Simulation summary

Calculations on the reaction SiH3CH3* → CH3* + SiH3* on Pt(111) with harmonic transition-state theory on r2SCAN+rVV10//rev-vdW-DF2 (remark: the same calculation in rev-vdW-DF2 missed its lab check on barriers; it probably has a faster way to split; only an estimate, as no saddle converged; a reactant or product has no intact minimum) yield a log10 of the reverse reaction rate per site in s⁻¹ at unit coverages and 300 °C of 1.1. With harmonic transition-state theory on RPBE//rev-vdW-DF2, we obtain for the reaction RuCl4* + Si* → RuCl3* + SiCl* on Ru/Si-terminated CsCl-type RuSi(110) precovered with 14.4 Si per nm² (0.97 nm² cell) (remark: the surface itself rearranges; the layer rearranges into a higher form than its reference, and a lower one may exist; an adsorbed state may be short-lived; only an estimate, as no saddle converged) a log10 of the reverse reaction rate per site in s⁻¹ at unit coverages and 300 °C of -22.5. Calculations on the reaction IrCp(CO)2* + H* → Ir(CO)2* + CpH* on Ir(100) with harmonic transition-state theory on r2SCAN+rVV10//rev-vdW-DF2 (remark: the same calculation in rev-vdW-DF2 missed its lab check on barriers; the path may rise further; only an estimate, as no saddle converged) yield a log10 of the reverse reaction rate per site in s⁻¹ at unit coverages and 300 °C of 4.0. Calculations on HCHO* dissociation to HCO* + H* on O/Mo(110) with 10.7 O atoms/nm² (1.12 nm² cell) with harmonic transition-state theory on rev-vdW-DF2 (remark: this method missed its lab check on clean surfaces' barriers; the layer rearranges into a lower form than its reference; the layer has a lower arrangement that the search missed) yield a log10 of the reverse reaction rate per site in s⁻¹ at unit coverages and 300 °C of 4.1. With harmonic transition-state theory on r2SCAN+rVV10//rev-vdW-DF2, we obtain for the SiH₃–Cl bond-breaking step SiH₃Cl* → SiH₃* + Cl* on Si-terminated NbSi₂(101̄2) with 7.8 CH₃O nm⁻² preadsorbed (1.53 nm² cell) (remark: the same calculation in rev-vdW-DF2 missed its lab check on clean surfaces' barriers; the surface itself rearranges; the layer rearranges into a higher form than its reference, and a lower one may exist; the saddle has no imaginary mode on a rigid slab; the barrier may be too low, as DFT didn't follow the whole path) a log10 of the reverse reaction rate per site in s⁻¹ at unit coverages and 300 °C of -0.6. Calculations on HI(ads) → H(ads) + I(ads) on Ni/Si-terminated NiSi(111) with a preadsorbed I coverage of 6.0 nm⁻² (1.16 nm² cell) with harmonic transition-state theory on optB88-vdW//rev-vdW-DF2 (remark: the same calculation in rev-vdW-DF2 missed its lab check on clean surfaces' barriers; the surface itself rearranges; the layer rearranges into a higher form than its reference, and a lower one may exist) yield a log10 of the reverse reaction rate per site in s⁻¹ at unit coverages and 300 °C of 4.3. With harmonic transition-state theory on r2SCAN+rVV10//rev-vdW-DF2, we obtain for Ru(PF₃)₃* → Ru(PF₃)₂* + PF₃* on Ru(0001) (remark: the same calculation in rev-vdW-DF2 missed its lab check on barriers; a ligand is bound by another atom than usual; an earlier saddle may be higher) a log10 of the reverse reaction rate per site in s⁻¹ at unit coverages and 300 °C of 6.5. Calculations on the reaction cyclo[CH(O)CHCHCH2CHCH]* + O* → cyclo[CH(O)CHCHCHCHCH]* + OH* on Rh(100) with harmonic transition-state theory on r2SCAN+rVV10//rev-vdW-DF2 (remark: the same calculation in rev-vdW-DF2 missed its lab check on barriers; a lower minimum than the products' lies just after the saddle) yield a log10 of the reverse reaction rate per site in s⁻¹ at unit coverages and 300 °C of -0.8. Calculations on dissociation of adsorbed AlH(CH₃)₂Cl into adsorbed AlH(CH₃)Cl and CH₃ on the (101) surface of θ-CuAl₂, Al/Cu-terminated with harmonic transition-state theory on rev-vdW-DF2 (remark: this method missed its lab check on barriers; the barrier may be far too high, as the path may not begin at the reactant's lowest pose) yield a log10 of the reverse reaction rate per site in s⁻¹ at unit coverages and 300 °C of 4.8. With harmonic transition-state theory on r2SCAN+rVV10//rev-vdW-DF2, we obtain for the reaction Cu(CH3C(O)CHC(CH2)O)(P(CH3)3)* → Cu(P(CH3)3)* + CH3C(O)CHC(CH2)O* on Al/Cu-terminated η2-CuAl(001) (axes b < c < a) (remark: the same calculation in rev-vdW-DF2 missed its lab check on barriers) a log10 of the reverse reaction rate per site in s⁻¹ at unit coverages and 300 °C of 8.3. With harmonic transition-state theory on r2SCAN+rVV10//rev-vdW-DF2, we obtain for the reaction SiIOH* → OH* + SiI* on Si-terminated tetragonal MoSi2(112) (remark: the same calculation in rev-vdW-DF2 missed its lab check on barriers; the surface itself rearranges) a log10 of the reverse reaction rate per site in s⁻¹ at unit coverages and 300 °C of 5.7. Calculations on the reaction OH* → H* + O* on Si-terminated Mo3Si(110) precovered with 17.7 Si per nm² (1.35 nm² cell) with harmonic transition-state theory on optB88-vdW//rev-vdW-DF2 (remark: the same calculation in rev-vdW-DF2 missed its lab check on clean surfaces' barriers; the surface itself rearranges; the layer rearranges into a lower form than its reference; the search may have missed a lower arrangement of the layer; the barrier may be too low, as DFT didn't follow the whole path) yield a log10 of the reverse reaction rate per site in s⁻¹ at unit coverages and 300 °C of -0.9. With harmonic transition-state theory on rev-vdW-DF2, we obtain for the SiH₃SiH₂SiH₂–H bond-breaking step Si₃H₈* → SiH₃SiH₂SiH₂* + H* on Si-terminated CoSi₂(111) with 0.7 iPr-dad nm⁻² preadsorbed (1.49 nm² cell, iPr-dad: 1,4-diisopropyl-1,4-diazabutadiene) (remark: this method missed its lab check on clean surfaces' barriers; an adsorbed state may be short-lived) a log10 of the reverse reaction rate per site in s⁻¹ at unit coverages and 300 °C of 0.7. Calculations on the reaction Al(C2H5)(EtCp)* → Al(C2H5)* + (EtCp)* on Al-terminated NiAl(100) with harmonic transition-state theory on RPBE//rev-vdW-DF2 (remark: no saddle, as the path falls straight to the products) yield a log10 of the reverse reaction rate per site in s⁻¹ at unit coverages and 300 °C of -0.9.